PET-OMat-S (machine-learned potential) gives ScGaAl2N4 [P3m1] a mean atomic volume of 11.9 Å3/atom. PET-OMAD-S (machine-learned potential) predicts that TiNb3Al2C2 [P-3m1] (+2% biaxial strain in the (0001) plane) has a mean atomic volume of 14.5 Å3/atom.